DFT results

When thermal ALD of Ir on Ir(111) from Ir(CH2CHCHCH2)Cp, then HI, then H2 (doses: 10 Pa for 2 s then 100 Pa for 10 s then 100 Pa for 10 s, with 5 s purges) is calculated with a mean-field microkinetic model on r²SCAN+rVV10//rev-vdW-DF2 (worse than guessing on published processes) (remark: this model missed its lab check; the model has no sink for the precursor's carbon, so any that stays limits growth; no growth of Ir; that may be false, as this functional puts deposition too far uphill; not yet steady), the net Ir deposition per ALD cycle at 200 °C is 0.010 atoms/nm².
We ran a mean-field microkinetic model on rev-vdW-DF2 (worse than guessing on published processes) on thermal ALD of IrSi on Si-terminated IrSi(011) (axes b < a < c) from IrCp(CO)2, then Si2Cl6, then H2 (doses: 10 Pa for 2 s then 100 Pa for 10 s then 100 Pa for 10 s, with 5 s purges) (remark: this model missed its lab check; growth from the precursor alone may be false; the precursor already loosens a ligand as it lands; the model has no sink for the precursor's carbon, so any that stays limits growth; self-limited growth, off the film's composition) and found that its net Ir deposition per ALD cycle at 400 °C is 8.8 atoms/nm² and its net Si deposition per ALD cycle at 400 °C is 1.1 atoms/nm².